First-principles data

Calculations on the reaction H2O2* → 2 OH* on Mo(110) with harmonic transition-state theory on rev-vdW-DF2 (remark: this method missed its lab check on barriers; no saddle, as the path falls straight to the products; a reactant or product has no intact minimum) yield a log10 of the reverse rate coefficient in s⁻¹ per surface site at 300 °C, for unit coverages of the reacting species of -23.9.